Computed values

r2SCAN run on orthorhombic BaMnON (space group Cmcm, no. 63) finished: calculated energy band gap = 1.1 eV